Crystal & Space group & System & Functional & Remark & ΔE$_f$ [eV] \\
\hline
SiGe5N8 & Pm & neutral Si-on-Ge antisite (site 5 of 5), 28-atom cell, from the pure elements & HSE06 & doubtful: it includes the strain energy of another functional's geometry & -2.44 \\
MnTe2S6 & C2/m & neutral Te vacancy, 27-atom cell, from the pure elements & r2SCAN+rVV10 & - & 2.13 \\
SrCaRu2Ge2 & P4mm & neutral Ru interstitial, 24-atom cell, from the pure elements & optB88-vdW & doubtful: it includes the strain energy of another functional's geometry & 2.51 \\
Y$_5$Sc$_3$Sb$_8$ & R-3m, no. 166 & neutral Y vacancy defect (site 2 of 3), 32-atom cell, from the pure elements & r2SCAN+SOC & doubtful: it includes the strain energy of another functional's geometry & 5.10 \\